Computed values

## amorphous Sb36Ge24Te26S14
r2SCAN+rVV10 results
remark: a learned potential made the glass; its conductivities tend to be high
glass-limit thermal conductivity at 300 K from Cahill's formula: 0.31 W/mK
glass-limit thermal conductivity from Cahill's formula for T ≫ ΘD: 0.31 W/mK
longitudinal sound speed cL: 2.58 km/s
vT: 1.43 km/s